First-principles data

[HSE] wurtzite GaN in P63mc, As on N's site next to F on N's site, net spin 0 μB at charge +2 and 1 μB at charge +1, in a metastable form at charge +2 (remark: one charge is never the lowest (negative U); such barriers missed their lab check, and real ones can be far lower): hole capture barrier Eb (classical, CCD, initial charge state q = +1) = 0.32 eV
[HISS] rutile titanium(IV) oxide, mercury at the titanium position, total magnetization (μB): 1 for q = -1, 0 for q = -2 (remark: one charge is never the lowest (negative U); depends on the cell's size; such barriers missed their lab check, and real ones can be far lower): ΔEb for electron capture, q = -1 (classical, from potential energy curves along the configuration coordinate) = 0.90 eV, Marcus-theory energy barrier to electron capture, initial charge -1 = 0.94 eV
[HSE] 4H-carborundum, oxygen-silicon pair (Oᵢ–Si_C), at the k site of C, total magnetic moment 1 μ_B for q = +1 and 0 μ_B for q = 0 (remark: one charge is never the lowest (negative U); such barriers missed their lab check, and real ones can be far lower): ΔEb for electron capture, q = +1 (classical, from potential energy curves along the configuration coordinate) = 0.58 eV, Marcus-theory energy barrier to electron capture, initial charge +1 = 0.53 eV, activation barrier for capture of a hole at charge 0, Marcus model = 0.03 eV
[r²SCAN] rutile SnO2 in P42/mnm, S on O's site, net spin 1 μB at charge +1 and 0 μB at charge 0 (remark: one charge is never the lowest (negative U); such barriers missed their lab check, and real ones can be far lower): ΔEb for electron capture, q = +1 (classical, from potential energy curves along the configuration coordinate) = 0.15 eV
[HISS] baddeleyite-type hafnium dioxide, vacancy-carbon pair (Va_O–C_O), O sites with 4 Hf ligands, mean bond length 2.20 Å, and 4 Hf ligands, mean bond length 2.20 Å, net spin moment 1 μB when the charge is -1 and 0 μB when it is -2, metastable geometry at charge -1 (remark: such barriers missed their lab check, and real ones can be far lower): ΔEb for electron capture, q = -1 (classical, from potential energy curves along the configuration coordinate) = 0.10 eV, Marcus-theory energy barrier to electron capture, initial charge -1 = 0.08 eV
[HSE] hexagonal lanthanum(III) oxide in P-3m1, nitrogen at the oxygen position, M_tot = 0 μ_B at q = +1, M_tot = 1 μ_B at q = 0, metastable state at q = 0 (remark: one charge is never the lowest (negative U); such barriers missed their lab check, and real ones can be far lower): ΔEb for electron capture, q = +1 (classical, from potential energy curves along the configuration coordinate) = 0.01 eV, Marcus-theory energy barrier to electron capture, initial charge +1 = 0.01 eV
[DD-r2SCAN] β-gallia in C2/m, arsenic at the gallium position, Ga site in a shell of 4 O, mean radius 1.84 Å, charge states +2 and +1 with net moments of 0 μB and 1 μB respectively (remark: one charge is never the lowest (negative U); from an extrapolated curve; such barriers missed their lab check, and real ones can be far lower): ΔEb for electron capture, q = +2 (classical, from potential energy curves along the configuration coordinate) = 0.14 eV, Marcus-theory energy barrier to electron capture, initial charge +2 = 0.13 eV